Calculated properties

DFT (r2SCAN) gives TlC4N3 (P-1) an average volume per atom of 19 Å3/atom.
DFT (PBEsol) predicts that trigonal Lu2NH2 (P-3m1, #164) has a λ⟨ω²⟩ of 1167 meV² and a logarithmic average phonon frequency ω_log of 28.1 meV.
DFT (LDA) gives orthorhombic RbBiTi2O6 (Amm2, #38) (remark: without LO-TO splitting) a maximum zone-center phonon frequency (no LO-TO splitting) of 833 cm-1.
DFT (r2SCAN) gives CsCl-type TlBr an enthalpy of formation of -1.0 eV per atom. When it is measured, the formation enthalpy is -172.4 kJ/mol (298 K).
PBEsol, quasi-harmonic to first order predicts that cubic Li3In (Fm-3m, #225) has a direction-averaged linear CTE at room temperature from PBEsol of 34.6 10⁻⁶/K, a mode-averaged Grüneisen parameter at room temperature calculated with the PBEsol functional of 1.23 and an isochoric thermal pressure coefficient at room temperature calculated with the PBEsol functional of 2.55 MPa/K.
r2SCAN, of the electrons alone, at long wavelengths predicts that cubic NaSbSe2 (Fd-3m, #227) has a RI of 3.264 and a birefringence δ of 0.000.
DFT (r2SCAN) gives monoclinic PtGeO4 (P2/m, #10) a net magnetic moment μ of 0.0 μB/atom.
DFT (PBEsol) predicts that zeta′-Au5Sn has a relative temperature coefficient of the electron-phonon resistivity, d(ln ρ)/dT, at room temperature of 0.34 % per K.
hybrid DFT (HSE06) predicts that monoclinic MnGe3Te4 (Pm, #6) has a calculated energy band gap of 0.7 eV.
r2SCAN+rVV10 predicts that tetragonal LiRaBr3 (I4/mcm, #140) has an average volume per atom of 29 Å3/atom.
DFT (r2SCAN) predicts that CrB-type TaB has an enthalpy of formation of -0.9 eV per atom.
DFT (r2SCAN) gives trigonal Cs2TeO3 (P-3m1, #164) an enthalpy of formation of -1.6 eV per atom.